Computed values

Compound  Symmetry  Method  Result
GdFe6Sn6  P6/mmm  r2SCAN  max. atomic moment 7.28 Bohr magnetons; Js 0.38 T; absolute DOS spin polarization at EF 21 %; FM stabilisation energy against the most favourable competing order -26 meV per magnetic atom
monoclinic BaLaNiRuO6  #8  r2SCAN+U  max. atomic moment 1.68 Bohr magnetons; Js 0.00 T; FM stabilisation energy against the most favourable competing order -16.1 meV per magnetic atom
tetragonal CrIr3ZnGa  #129  r2SCAN  max. atomic moment 2.53 Bohr magnetons; Js 0.00 T; absolute DOS spin polarization at EF 0.0 %; FM stabilisation energy against the most favourable competing order -37 meV per magnetic atom
CaGdZn2Ge2  P-3m1  r2SCAN  max. atomic moment 7.15 Bohr magnetons; Js 0.68 T; absolute DOS spin polarization at EF 6 %; FM stabilisation energy against the most favourable competing order 4.3 meV per magnetic atom